r²SCAN+rVV10 predicts that La2SbI2 (space group R-3m) has a volume of 39.1 Å³ per atom. DFT-r2SCAN gives MgCu5 (space group F-43m) a volume of 13.0 Å³ per atom. DFT-r2SCAN predicts that Sr3Bi2O (space group Pbam) (non-spin-polarized) has a volume of 31.0 Å³ per atom. DFT-r2SCAN gives ordered Sr0.5Ca0.5Au (space group Pmma) a volume of 27.4 Å³ per atom.